B6As5Sb (space group Cm), -1% biaxial strain in the (001) plane | CHGNet 0.3.0 (machine-learned potential) | cell volume per atom 15 Å³/atom
cesium sodium lithium bromide (Cs<sub>2</sub>NaLi<sub>2</sub>Br<sub>5</sub>) (space group P-1) | PET-OMat-S (machine-learned potential) | formation energy -1.8 eV atom⁻¹
Li2ZnBr2I2 (space group P1), +2% uniaxial strain along [010], other dimensions held | GLLB-SC | hole effective mass (harmonic mean over directions) 1.423 mₑ
Mn-Ir compound Mn<sub>3</sub>Ir (space group I4/mmm) | r²SCAN (remark: doubtful) | net magnetic moment μ 0.9 Bohr magnetons per atom